| formula | system | functional | result |
|---|---|---|---|
| monoclinic P21/c HfO$_{2}$ doped with 12.5% C on the cation sites | stress-free, one quasi-random Hf28C4O64 cell | r²SCAN+rVV10 | mean Z* of C 2.60 e; mean Z* of Hf 5.04 e; mean Z* of O -2.37 e |
| wurtzite AlN with Ti on 8.33% of the cation sites and C on 8.33% of the anion sites | stress-free, one quasi-random Al44Ti4C4N44 cell | r²SCAN+rVV10 | mean Z*$_{⊥}$(C), perpendicular to c -2.51 e; average Born effective charge of C along the c axis -3.19 e |
| polar orthorhombic (Pca21) HfO$_{2}$ with C on 6.25% of the cation sites | stress-free, one quasi-random Hf30C2O64 cell | r²SCAN+rVV10 | mean Z* of C 2.55 e; mean Z* of Hf 5.16 e; mean Z* of O -2.50 e |